crystal; symmetry; theory; remark; formation energy referenced to the I4/mmm phases of Ba2ZrS2Te2 and Sr2ZrS2Te2 [meV/atom]
Zr2SrBa3S4Te4; Amm2; SCAN0; doubtful: it includes the strain energy of another functional's geometry; 2.711